Simulation summary

crystal  system  theory  remark  result
CHCHC(C)O adsorbed on Ru(10-15)  -  rev-vdW-DF2  this method missed its lab check  formation energy (against CH4(g), H2O(g) and H2(g)) 3.52 eV
Mo(ads) on Mo(321) (Cl precoverage: 7.2 atoms per nm²)  in-plane cell area 1.11 nm²  optB88-vdW//rev-vdW-DF2  the same calculation in rev-vdW-DF2 missed its lab check on clean surfaces  formation energy (against Mo(s)) 0.53 eV; change in adsorption energy from the clean surface (positive if weaker) 0.03 eV